{"formula": "TaW2Mo2N5", "sg": "P-6m2", "case": "substitutional vanadium impurity at the W site, 1/8 substitution", "xc": "DFT-PBE", "substitutional energy [eV]": -2.6}
{"formula": "Ta5NbN3", "sg": "Cm", "case": "S substituting for N (site 2 of 2), 1 in 9", "xc": "vdW-DF-cx", "remark": "doubtful: it includes the strain energy of another functional's geometry", "substitutional energy [eV]": 3.9}